Compound; Space group; System; Theory; Remark; Result
Ag2YLa; Fm-3m; -; DFT (PBEsol); without LO-TO splitting; maximum zone-center phonon frequency (no LO-TO splitting) 124 1/cm
Ta3AsP2; P-6m2; -; DFT (PBEsol); -; "electronic density of states near the Fermi level (within about 0.2 eV) 0.155 states/eV per atom; G_VRH 127.6 GPa; Hill Young's modulus EH 317.3 GPa; elastic stiffness coefficient c11 294.3 GPa; elastic stiffness coefficient c12 118.9 GPa; elastic stiffness coefficient c13 163.5 GPa"
La3Ru; Pnma; Au substituting for Ru, 1 in 8; hybrid DFT (HSE06); -; electronic density of states near the Fermi level (within about 0.4 eV) 0.900 states/eV per atom
PdRbCsS2; Imm2; -; mTASK; -; electron effective mass m* 1.39 m₀
Ta5WRu4; P4/mmm; (110) surface, 6.8 Å film; DFT (r2SCAN); -; calculated electronic band gap 0.0 eV
Al8RhIr2; Immm; (001) face, film thickness 5.7 Å; SOGGA; -; electron work function 4.7 eV
Ta3WS7Se; Cm; neutral N interstitial, 36-atom cell; DFT (r2SCAN); -; electronic density of states near the Fermi level (within about 0.4 eV) 0.411 states/eV per atom
Pd4Te; P-42_1c; (001) face, film thickness 11.5 Å; DFT (r2SCAN); -; surface formation energy 1.1 J/m2